First-principles data

[GGA-PBE] WMo [R-3m]: enthalpy of formation = 0.39 eV atom⁻¹
[MACE-MPA-0 (machine-learned potential)] ordered CaZr0.5Ti0.5O3 [I4/m]: enthalpy of formation = -3.30 eV atom⁻¹